DFT results

1. Mg₂TeSe(001) (space group I4̄2d, #122), terminated by a half-occupied layer of Mg over TeSe: r2SCAN+rVV10 calculated band gap energy at the crystal face 2.68 eV
2. TiGeO₄ (space group P2₁/c, #14), oxygen vacancy (VO), crystallographic site 4e, x/a = 0.35, y/b = 0.7, z/c = 0.66: r2SCAN with HSE06 band edges (remark: further charges may be stable) E(2+/0) - E_VBM 2.87 eV, E_CBM - E(2+/0) 0.35 eV
3. Tm(NO3)3 (space group P21/c), (201) surface, ending in 2 O (out of 5 O) over O (out of TmNO2), NO (out of N2O), N (out of N2O), Tm (out of TmNO2), 2 O (out of 5 O), O, 3 O (out of 5 O), NO2 (out of TmNO2), NO (out of N2O), N (out of N2O), TmNO (out of TmNO2), 3 O (out of 5 O) and O, from the bulk band edges: r2SCAN+rVV10 (remark: 4f levels left out) EA 4.13 eV
4. CaMg3(CO3)4 (space group R32), (11-23) surface, ending in half a plane of O over half a plane of C, Ca, half a plane of O, O, O, half a plane of Mg, C, 2 O, 2 O (out of 3 O) and Mg, from the bulk band edges: r2SCAN meta-GGA EA 1.29 eV